DFT results

Formula; Case; Functional; Be–F bond length at the defect [angstrom]
gallium(III) nitride; fluorine–beryllium complex (Fᵢ–Be_Ga), defect charge -1, Cs point symmetry; PBEsol at r2SCAN's lattice; 1.551